* V_O with 2 added H near the a-Al₂O₃/a-InGaZnO₄ interface, 0.6 Å from interface 1 on the amorphous Al₂O₃ side: HISS (remark: one site in one model; the passivant doesn't stay bonded at the defect; the same calculation in HSE06 missed its lab check) E(+4/+2) − EV, with EV of amorphous InGaZnO₄ 3.28 eV
* W on Ga's site with added F near the interface of amorphous SiO₂ on amorphous InGaZnO₄ (model 2), 2.5 Å from interface 1 on the amorphous InGaZnO₄ side: TASK (remark: one site in one model; the glass itself may hold the carrier; includes a wider rearrangement of the stack; the same calculation in HSE06 missed its lab check) E(+2/+1) − EV, with EV of amorphous InGaZnO₄ 1.98 eV